BiFeIrO6 [P-31c], (10-12) surface, ending in O over O, O and O by DFT-r2SCAN => mean in-plane tensile surface stress 1.5 N/m
FeNi8 [I4/mmm, No. 139], (301)-oriented surface, FeNi8-terminated, with FeNi8 beneath by DFT-r2SCAN => mean in-plane tensile surface stress 2.3 N/m
Y5SbTe5 [C2/m], (010) surface, ending in Y5SbTe5 over Y5SbTe5 by r²SCAN+rVV10 => mean in-plane tensile surface stress 0.9 N/m
C4GaV8 [C2/m, No. 12], (001)-oriented surface, terminated by a half-occupied layer of Ga, with V beneath by DFT-r2SCAN => mean in-plane tensile surface stress 1.3 N/m
NNiOSc [P4/mmm, No. 123], (110)-oriented surface, NNiOSc-terminated, with NNiOSc beneath by DFT-r2SCAN => mean in-plane tensile surface stress 2.8 N/m
Ca3IrLa [C2/m, No. 12], (001)-oriented surface, Ca-terminated, with La beneath by DFT-r2SCAN => mean in-plane tensile surface stress 0.8 N/m
CrSiZr [Pnma, No. 62], (101)-oriented surface, ZrSi-terminated, with Zr beneath by DFT-r2SCAN => mean in-plane tensile surface stress 0.5 N/m
Al8Hf2Ni [P4/mmm, No. 123], (113)-oriented surface, terminated by 2 Al, with HfAl beneath by DFT-r2SCAN => mean in-plane tensile surface stress 3.0 N/m
CuIn [P6/mmm, No. 191], (10-10)-oriented surface, terminated by a half-occupied layer of CuIn, with In beneath by DFT-r2SCAN => mean in-plane tensile surface stress 1.4 N/m
CoSiV [Pnma, No. 62], (001)-oriented surface, V-terminated, with Si beneath by DFT-r2SCAN => mean in-plane tensile surface stress 0.1 N/m
AsSc2Se [R-3m, No. 166], (10-11)-oriented surface, terminated by a half-occupied layer of Se, with Sc beneath by DFT-r2SCAN => mean in-plane tensile surface stress 0.7 N/m
VSbO4 [I41md], (100) surface, ending in O over VSbO2 by DFT-r2SCAN => mean in-plane tensile surface stress 1.1 N/m